First-principles data

CdO in P3221, on the lattice of HgO; PBE+D3(BJ) (remark: doubtful); density of states within about 0.4 eV of the Fermi energy 0.051 states/eV per atom
Li2H2OS in Pm, No. 6; PBE (remark: doubtful: it includes the strain energy of another functional's geometry); enthalpy of formation -1.11 eV atom⁻¹
CdSn2ZnO4 (cadmium tin zinc oxide) in P4mm, No. 99, constrained to the MgSn2ZnO4 lattice; LDA; calculated band gap 0.84 eV
Fe2Co2PtNi intermetallic in P4mm, No. 99, biaxially strained by +1.2% in the (001) plane; EAM (force field); atomic volume 11.6 Å³/atom
Fe5PtNi4 in P4/mmm, +5.4% shear strain between [100] and [001]; PBEsol; net spin moment 1.61 Bohr magnetons per atom
HfZrSn2Se8 (hafnium zirconium tin selenide), 2D slab, in-plane εxx = εyy = +1.5%; rSCAN (remark: doubtful); density of states within about 0.2 eV of the Fermi energy 0.132 states/eV per atom
bismuth trioxide in Fd-3m, No. 227; GLLB-SC; calculated Eg^dir 5.191 eV [observed: Bi2O3 (β, tetragonal, P-421c): band gap = 2.58 eV]
A15 trivanadium silicide in Pm-3n, No. 223, +1.5% (001) biaxial strain, out-of-plane dimension fixed; r2SCAN; strain-induced change in total energy 7.076 meV atom⁻¹; mean in-plane normal stress in the tension-positive convention 6.049 GPa
Sn4S5Se3 in Cm, No. 8, biaxially strained by -2.4% in the (001) plane; PBEsol; atomic volume 23.4 Å³/atom
SnCdBi4Te8 (tin cadmium bismuth telluride), 2D slab; r2SCAN (remark: doubtful); VBM depth below vacuum 5.52 eV
HfZrTiN3 in P3m1; r2SCAN; a-axis length 3.158 Å; unit-cell parameter c 15.39 Å; density 8.983 g/cm3; mean nearest-neighbour distance 2.215 Å; d_min(N–first shell) 2.157 Å; first-shell N bond distance (max.) 2.307 Å
In2GaAlO6 in P-6m2, +1.5% uniaxial strain along [11-20]; LDA; strain-induced change in total energy 1.443 meV atom⁻¹; σ_uniaxial (tensile > 0) 2.915 GPa
Ga2PAs in P-4m2; PW91; me* 0.05 m₀
MgCuO2 (magnesium copper oxide) in P3m1, No. 156; LDA (remark: doubtful); atomic volume 11.2 Å³/atom
SnSi7 (tin silicide) in R3, No. 146, at 4.5 GPa; PBEsol; softest optical mode frequency at q = 0 (negative if unstable) 52.79 cm⁻¹
TiIn intermetallic in P4/mmm, No. 123; MS2; density of states within about 0.2 eV of the Fermi energy 0.724 states/eV per atom; Fermi velocity averaged over the Fermi surface 3.920 10⁵ m/s